Simulation summary

Task: estimate the ωB97X-D3(BJ) result for gaseous V(vinyl)Cl3⁺ (triplet, rearranged, cation of: trichloro(vinyl)vanadium).
Answer: net Hirshfeld charge on the V atom 0.47 e, min. signed Hirshfeld charge on one Cl atom -0.05 e, max. Hirshfeld charge on one Cl atom 0.25 e, net Hirshfeld spin population at the V site 1.86, minimum Cl atomic spin population (Hirshfeld) 0.02 and highest Cl Hirshfeld spin population 0.04

Task: estimate the ωB97X-D3(BJ) result for gaseous VO(OH)3⁻ (doublet, anion of: trihydroxooxovanadium).
Answer: net Hirshfeld charge on the V atom 0.40 e, Hirshfeld (stockholder) charge of the terminal O directly attached to the central V -0.47 e, lowest Hirshfeld charge on a single hydroxo ligand -0.32 e, max q_Hirshfeld(OH ligand) -0.29 e, net Hirshfeld spin population at the V site 0.96 and unpaired spin population on the terminal O of the central V from Hirshfeld analysis -0.05

Q: What does ωB97X-D3(BJ) give for gaseous V(OiPr)⁺ (quartet, cation of: isopropoxovanadium)?
A: The net Hirshfeld charge on the V atom is 0.94 e, the Hirshfeld partial charge of the isopropoxo ligand is 0.06 e, the net Hirshfeld spin population at the V site is 3.05 and the spin population on the O-i-Pr fragment from Hirshfeld analysis is -0.05.

Task: estimate the ωB97X-D3(BJ) result for gaseous V(NH2)2⁺ (triplet, cation of: diamidovanadium).
Answer: net Hirshfeld charge on the V atom 0.87 e, net charge of each amido ligand from Hirshfeld population analysis 0.07 e, net Hirshfeld spin population at the V site 2.15 and sum of Hirshfeld atomic spin populations within each NH2 ligand -0.07